Q: What does rMS-RPBEl give for Ta4TiNbFe2 (P4/mmm) (remark: doubtful: it includes the strain energy of another functional's geometry)?
A: The formation energy from the elements is -0.05 eV per atom.

Task: estimate the DFT (r2SCAN) result for Na2US3 (C2/m).
Answer: formation energy from the elements -1.74 eV per atom

Q: What does hybrid DFT (HSE06) give for Sc2SnO (P63/mmc) (remark: doubtful: it includes the strain energy of another functional's geometry)?
A: The formation energy from the elements is -1.76 eV per atom.

Task: estimate the SevenNet-0 (machine-learned potential) result for CePdSi (P63/mmc).
Answer: formation energy from the elements -0.91 eV per atom